We ran r2SCAN meta-GGA on IrNi₂Se₄ [Imma] and found that its ρλ product along the least favorable axis is 31.1 ×10⁻¹⁶ Ω m² and its spin polarization of the current is -24 %.